Cr(110)/LiCl(001) by r2SCAN+rVV10 -> equilibrium interfacial distance d0 2.40 Å